Calculated properties

- Hf8Tl2Al2N5 (P-3m1): r²SCAN shear modulus 93 GPa, Young's modulus 232 GPa
- Pa2Ra2O7 (Fd-3m): r²SCAN shear modulus 53 GPa, Young's modulus 138 GPa
- GaCuSiTe4 (I-4): r²SCAN+rVV10 shear modulus 26 GPa, Young's modulus 64 GPa
- Y4SbTe4 (I4/m): r²SCAN shear modulus 30 GPa, Young's modulus 73 GPa